First-principles data

formula  symmetry  case  theory  volume change [%]
H2 O6 Te1 Zr1  R-3  pressurized to 8 GPa  DFT-r2SCAN  -3.300
Al3 Au1 La1  I4mm  pressurized to 3 GPa  DFT-PBEsol  -2.982